DFT results

Within DFT-PBE, the neutral O vacancy (site 4 of 4) in YNbO4 (P21, #4) (24-atom cell, chemical potentials of the pure elements) (remark: doubtful: it includes the strain energy of another functional's geometry) is found to have a ΔEf of 4.92 eV.

A neutral Rb vacancy (next to 4 F and 2 H) in Rb3KH2F2 (I4/mmm) (32-atom cell, from the pure elements) was studied in r2SCAN+D3(BJ)-ATM (remark: doubtful: it includes the strain energy of another functional's geometry), where its ΔEf equals 3.81 eV.

Within DFT (r2SCAN), the neutral Zn vacancy in Pt2AgZn (Pmmm, #47) (+1% equibiaxial strain parallel to (100) ({100} of the underlying tetragonal lattice), 32-atom simulation cell, pure elements as reservoirs) (remark: doubtful: it includes the strain energy of another functional's geometry) is found to have a ΔEf of 2.40 eV.

Within r2SCAN+D3(BJ), the neutral Si vacancy (site 1 of 3) in SiO2 (C2, #5) (24-atom host supercell, Si-rich regime) (remark: doubtful: it includes the strain energy of another functional's geometry) is found to have a ΔEf of 16.29 eV.